First-principles data

Compound; Space group; Method; Formation energy [eV/atom]
Ta2NbCl7; C2/m; r2SCAN+rVV10; -1.52
TaCsS₃; P6₃mc; r2SCAN meta-GGA; -1.35